Calculated properties

crystal & space group & system & functional & result \\
\hline
Sn$_{2}$Ge$_{5}$Si & P3m1, No. 156 & -3% uniaxial strain along [0001] & GFN1-xTB (tight binding) & strain energy E$_{s}$ 7.669 meV per atom; applied uniaxial stress (σ > 0 for tension) -3.171 GPa \\
EuGe2-type barium disilicide & - & -1.6% uniaxial strain along [11-20] & MACE-MPA-0 (machine-learned potential) & strain energy E$_{s}$ 1.093 meV per atom; applied uniaxial stress (σ > 0 for tension) -0.878 GPa \\
GaAl$_{2}$N$_{3}$ & P$\bar{3}$m1, No. 164 & +2.4% shear strain between [0001] and [1-100] & PET-OMAD-S (machine-learned potential) & strain energy E$_{s}$ 2.279 meV per atom; shearing stress 3.549 GPa \\
GeSi$_{10}$C & P3m1, No. 156 & -0.75% biaxial strain in the (11-20) plane & GFN1-xTB (tight binding) & strain energy E$_{s}$ 0.507 meV per atom; mean in-plane stress σ$_{∥}$ (positive = tensile) -0.953 GPa \\